Simulation summary

| Crystal | Symmetry | Case | Method | Result |
|---|---|---|---|---|
| Ti4NbRu5 | P4/mmm, #123 | - | DFT-PBEsol | DOS near EF (about ±0.2 eV) 0.398 states/eV per atom; G_VRH 107.9 GPa; polycrystalline Young's modulus (Hill) 281.4 GPa; elastic tensor component C11 421.4 GPa; elastic tensor component C12 136.9 GPa; elastic tensor component C13 157.5 GPa |
| Sc5SiSe4 | - | (100)-cut slab, film thickness ~9 Å, {310}-oriented with respect to the parent cubic axes | DFT (LDA) | DOS near EF (about ±0.2 eV) 0.522 states/eV per atom |